Computed values

Al$_{4}$IrPd$_{3}$ (R3), Si replacing Al (next to 6 Al, 2 Ir and 5 Pd), 1 in every 16 substituted by OFR2 (remark: doubtful: it includes the strain energy of another functional's geometry) → energy of substitution 0.44 eV
Al$_{6}$CuNi$_{4}$Rh (Amm2), neutral Ni monovacancy (site 1 of 4), calculated in a cell of 24 atoms by r2SCAN → mean radial displacement of the defect's first coordination shell (positive outward) -0.051 Å, maximum atomic displacement in the host lattice 0.057 Å
HfSeTe (Cm), 2D sheet, 1L nanosheet by r2SCAN → ionization energy 4.95 eV
Ba2Se3 (I41md), (110) surface, 10.7 Å film by r2SCAN → surface energy 0.39 J/m^2
GeS$_{5}$Se$_{5}$Sn$_{4}$, neutral Se on the S site (site 4 of 5) in a sheet, calculated in a cell of 30 atoms by r2SCAN+rVV10 (remark: doubtful) → electron affinity (EA) 5.61 eV
AsCa$_{2}$I (R-3m), (11-20) surface plane, 6.5 Å thick by HISS+SOC → ionization energy 4.05 eV
AgBa$_{2}$Mg$_{3}$ (R-3m) by HSE06 → near-Fermi-level density of states (DOS, window half-width ≈ 0.4 eV) 0.761 states/eV per atom
Au$_{5}$Cu$_{7}$ (C2/m), neutral Cu monovacancy (site 3 of 4), calculated in a cell of 36 atoms by r2SCAN → near-Fermi-level density of states (DOS, window half-width ≈ 0.4 eV) 0.287 states/eV per atom